Computed values

## LuAP (LuAP)
DFT-r2SCAN results
degree of cancellation of the positive thermal expansivity contribution by negative-γ phonon modes at T = 300 K (r2SCAN meta-GGA): 0.00 %
orientationally averaged coefficient of linear thermal expansion α_L at 300 K from fully quasiharmonic r²SCAN calculations: 7.3 ppm/K

## YRhB₂O₆ (space group C2/c)
DFT-r2SCAN results
degree of cancellation of the positive thermal expansivity contribution by negative-γ phonon modes at T = 300 K (r2SCAN meta-GGA): 0.00 %
orientationally averaged coefficient of linear thermal expansion α_L at 300 K from fully quasiharmonic r²SCAN calculations: 6.1 ppm/K

## Be2SiO4 (space group I-4)
DFT-r2SCAN results
degree of cancellation of the positive thermal expansivity contribution by negative-γ phonon modes at T = 300 K (r2SCAN meta-GGA): 1 %
orientationally averaged coefficient of linear thermal expansion α_L at 300 K from fully quasiharmonic r²SCAN calculations: 4.2 ppm/K
experiment: Be2SiO4 (phenacite, R-3): linear thermal expansion coefficient 6.4 10⁻⁶/K

## Si₇C (space group P4̄3m)
DFT-r2SCAN results
degree of cancellation of the positive thermal expansivity contribution by negative-γ phonon modes at T = 300 K (r2SCAN meta-GGA): 15 %
orientationally averaged coefficient of linear thermal expansion α_L at 300 K from fully quasiharmonic r²SCAN calculations: 3.3 ppm/K

## K₄ZnSeS₂ (space group P1̄)
DFT-r2SCAN results
degree of cancellation of the positive thermal expansivity contribution by negative-γ phonon modes at T = 300 K (r2SCAN meta-GGA): 3 %

## La₂O₂(O₂) (space group C2/m)
DFT-r2SCAN results
degree of cancellation of the positive thermal expansivity contribution by negative-γ phonon modes at T = 300 K (r2SCAN meta-GGA): 0.00 %
orientationally averaged coefficient of linear thermal expansion α_L at 300 K from fully quasiharmonic r²SCAN calculations: 10.0 ppm/K
maximum coefficient of linear thermal expansion in any direction at 300 K (r2SCAN): 16.0 ppm/K
lowest principal thermal expansivity at 300 K from r²SCAN: 2.4 ppm/K
coefficient of linear thermal expansion α along the lowest-expansion axis (300 K, r²SCAN): 2.4 ppm/K

## AuAlO₂ (space group R3̄m)
DFT-r2SCAN results
degree of cancellation of the positive thermal expansivity contribution by negative-γ phonon modes at T = 300 K (r2SCAN meta-GGA): 0.00 %
orientationally averaged coefficient of linear thermal expansion α_L at 300 K from fully quasiharmonic r²SCAN calculations: 7.4 ppm/K

## GdTa₇O₁₉ (space group P6̄c2)
DFT-r2SCAN results
degree of cancellation of the positive thermal expansivity contribution by negative-γ phonon modes at T = 300 K (r2SCAN meta-GGA): 2 %
orientationally averaged coefficient of linear thermal expansion α_L at 300 K from fully quasiharmonic r²SCAN calculations: 6.1 ppm/K

## NaBa₃Nd₃Si₆O₂₀ (space group Ama2)
DFT-r2SCAN results
degree of cancellation of the positive thermal expansivity contribution by negative-γ phonon modes at T = 300 K (r2SCAN meta-GGA): 1 %
orientationally averaged coefficient of linear thermal expansion α_L at 300 K from fully quasiharmonic r²SCAN calculations: 8.1 ppm/K
maximum coefficient of linear thermal expansion in any direction at 300 K (r2SCAN): 12.1 ppm/K
lowest principal thermal expansivity at 300 K from r²SCAN: 5.6 ppm/K
coefficient of linear thermal expansion α along the lowest-expansion axis (300 K, r²SCAN): 5.6 ppm/K
spread in linear thermal expansivity among the three axes at 300 K calculated with r2SCAN: 6.6 ppm/K

## LaTaO4 (space group Cmc21)
DFT-r2SCAN results
degree of cancellation of the positive thermal expansivity contribution by negative-γ phonon modes at T = 300 K (r2SCAN meta-GGA): 11 %
orientationally averaged coefficient of linear thermal expansion α_L at 300 K from fully quasiharmonic r²SCAN calculations: 5.4 ppm/K
maximum coefficient of linear thermal expansion in any direction at 300 K (r2SCAN): 11.6 ppm/K
lowest principal thermal expansivity at 300 K from r²SCAN: 1.8 ppm/K
coefficient of linear thermal expansion α along the lowest-expansion axis (300 K, r²SCAN): 1.8 ppm/K
experiment: LaTaO4 (layered perovskite): linear thermal expansion coefficient 5.33 10⁻⁶/K (dilatometry)

## Gd₃ScO₆ (space group Cmc2₁)
DFT-r2SCAN results
degree of cancellation of the positive thermal expansivity contribution by negative-γ phonon modes at T = 300 K (r2SCAN meta-GGA): 0.00 %
orientationally averaged coefficient of linear thermal expansion α_L at 300 K from fully quasiharmonic r²SCAN calculations: 9.2 ppm/K

## TbNbO4 (space group P2/c)
DFT-r2SCAN results
degree of cancellation of the positive thermal expansivity contribution by negative-γ phonon modes at T = 300 K (r2SCAN meta-GGA): 0.00 %
orientationally averaged coefficient of linear thermal expansion α_L at 300 K from fully quasiharmonic r²SCAN calculations: 7.4 ppm/K
maximum coefficient of linear thermal expansion in any direction at 300 K (r2SCAN): 12.1 ppm/K
lowest principal thermal expansivity at 300 K from r²SCAN: 0.3 ppm/K
coefficient of linear thermal expansion α along the lowest-expansion axis (300 K, r²SCAN): 0.3 ppm/K
spread in linear thermal expansivity among the three axes at 300 K calculated with r2SCAN: 11.9 ppm/K

## 3R-copper scandium oxide
DFT-r2SCAN results
degree of cancellation of the positive thermal expansivity contribution by negative-γ phonon modes at T = 300 K (r2SCAN meta-GGA): 37 %
orientationally averaged coefficient of linear thermal expansion α_L at 300 K from fully quasiharmonic r²SCAN calculations: 3.7 ppm/K

## Cs4MgBi2 (space group P21/c)
DFT-r2SCAN results
degree of cancellation of the positive thermal expansivity contribution by negative-γ phonon modes at T = 300 K (r2SCAN meta-GGA): 0.00 %